bare Cu(111) surface, reaction Pt(MeCp)Me3 → Pt(MeCp)Me2* + Me* (dissociative adsorption), 0.88 nm² cell by r2SCAN+rVV10 (remark: crowded by its periodic images) => TS bond length of the Pt–C bond that is cleaved 2.43 Å, ν_i(TS), lower bound 147 cm-1